Simulation summary

formula	symmetry	case	experiment	theory	remark	surface energy per unit area [J/m²]
hexagonal Na3Bi(0001)	#194	4.8-Å-thick slab	-	PET-OMAD-S (machine-learned potential)	-	0.26
NaHS(010)	#11	9.0-Å-thick slab	-	LDA	-	0.35
AuCuSn2(10-10)	#164	7.3-Å-thick slab	-	MACE-MPA-0 (machine-learned potential)	-	0.54
In2AlP3	Imm2	(100) surface, 8.1 Å film	-	PBE+D3(BJ)	doubtful: it includes the strain energy of another functional's geometry	0.93
InGaN2(010)	#26	11.7-Å-thick slab	-	GGA-PBEsol	-	1.55
Ge5Si3C2(11-20)	#160	7.2-Å-thick slab	-	PBE+D3	doubtful: it includes the strain energy of another functional's geometry	0.80
HfNbCN(11-20)	#187	5.6-Å-thick slab	-	MACE-MPA-0 (machine-learned potential)	-	1.68
MgO	Fm-3m	(110) surface, 7.5 Å film	MgO (Fm-3m): mean surface energy = 1.2 J/m² (approximate experimental value)	PBE+D3	doubtful: it includes the strain energy of another functional's geometry	2.58